indium nitride (InN) (P4₂/mnm) by DFT-r2SCAN → net magnetic moment μ 0.00 μB/atom
Si(SeO₃)₂ (Pa-3) by r2SCAN+rVV10 → calculated density 4.36 g/cm3, energy relative to competing phases 2 meV/atom, cohesive energy (E_coh) 4.55 eV/atom